* Ca2SnSe2S [Imm2]: DFT-PBEsol (remark: doubtful) mean electron effective mass 0.15 m_e
* Zn6S3Se2Te [R3m, no. 160]: DFT-PBEsol (remark: doubtful: the gap is so narrow that the bands may be inverted) mean electron effective mass 0.12 m_e